Computed values

OH-terminated amorphous SiO2 (4.1 OH nm⁻²), reaction [C2H2N3]* + HfCl4 → Cl* + [C2H2N3]HfCl3 at a full inhibitor layer of 1,2,4-triazole (bound by triazole + OH* → C2H2N3* + H2O; 3.4 per nm²), less one molecule per cell,, surface cell area 1.45 nm² by HSE06-D3(BJ)//r2SCAN+rVV10 (remark: not checked against measurements; one patch of a glass that a learned potential made; the slab has a lower form) => transition-state energy referenced to the reactants at infinite separation -0.13 eV, E_TS − E_IS, with the adsorbed state as initial state (IS) 1.58 eV, reaction energy from the separated reactants to the adsorbed products -1.40 eV, reaction energy to the fully separated products, referenced to the separated reactants 0.19 eV